DFT results

Within DD-PBE0 on HSE06 geometries, a Sc–Al defect pair (Sc_Mg–Al_Mg) in MgO (charge +1, spin 1/2, about C2v symmetry, nucleus: Mg with 6 O at 2.08 to 2.35 Å, 2.99 Å from the atom with the most spin, mean of 2 alike) (remark: the isotropic part lacks core polarization) is found to have an isotropic part of the ²⁵Mg hyperfine tensor of -1.98 MHz and a ²⁵Mg axial hyperfine parameter b (A∥ = a + 2b) of -0.45 MHz.